tetragonal BaAg2SiSe4 (I-42m, #121)
functional: LDA
atomic volume: 24.5 Å³/atom

triclinic AgAuN4Te2 (P-1, #2), +0.75% [010] uniaxial strain
functional: HSE06+D3
lattice constant a: 4.052 Å
b-axis lattice constant: 6.537 Å
lattice parameter c: 8.590 Å
D_calc: 4.550 g/cm3
mean nearest-neighbour (NN) spacing: 1.848 Å
shortest Te–neighbor distance in the first coordination shell: 2.564 Å